First-principles data

SnCdSe₂, 2D sheet | DFT-LDA | direction-averaged hole mass mh (harmonic mean): 0.648 m_e
magnesium titanate (MgTiO₃) (space group P4mm, tetragonal) | PBE+U (remark: doubtful) | direction-averaged hole mass mh (harmonic mean): 1.481 m_e
actinium chloride (AcCl₃) (space group P6₃/m, hexagonal) | r²SCAN+D4 (remark: doubtful) | direction-averaged hole mass mh (harmonic mean): 1.781 m_e
Hg₂HfSe₄ (space group I4̄, tetragonal) | RPBE | direction-averaged hole mass mh (harmonic mean): 1.166 m_e | G_VRH: 9.20 GPa | E_VRH: 23.38 GPa | C11: 27.45 GPa | C12: 14.56 GPa
GaAl₅Sb₆ (space group Cm, monoclinic) | GLLB-SC | direction-averaged hole mass mh (harmonic mean): 0.184 m_e
TlNbC₂ (space group P6₃mc, hexagonal) | DFT (PBE) (remark: doubtful: the gap is so narrow that the bands may be inverted) | direction-averaged hole mass mh (harmonic mean): 0.678 m_e
SnSi₅C₆ (space group P3m1, trigonal), uniaxial strain ∥ [112̄0]: +3%, transverse dimensions constant | GFN1-xTB (tight binding) | direction-averaged hole mass mh (harmonic mean): 1.159 m_e | E(ε) − E(0): 12.31 meV atom⁻¹ | σ (uniaxial, tension positive): 11.05 GPa
Sn2SSe3 (space group C2/m), +2% biaxial strain in the (100) plane | PBE+D3(BJ) (remark: doubtful) | direction-averaged hole mass mh (harmonic mean): 0.495 m_e
Sn4Hf3GeN8 (space group Pm), -0.5% biaxial strain in the (100) plane | DFT-LDA | direction-averaged hole mass mh (harmonic mean): 0.610 m_e | E(ε) − E(0): 0.367 meV atom⁻¹ | average in-plane normal stress (+ tensile, − compressive): -0.617 GPa
Al₂SeS (space group P6̄m2, hexagonal) | PBE+D3(BJ) | direction-averaged hole mass mh (harmonic mean): 0.516 m_e
aluminum tantalate (AlTaO₄) (space group I4̄m2, tetragonal) | DFT (PBEsol) | direction-averaged hole mass mh (harmonic mean): 2.510 m_e
ZnSnO₂ (space group P4mm, tetragonal), at 2 GPa | DFT-LDA | direction-averaged hole mass mh (harmonic mean): 0.694 m_e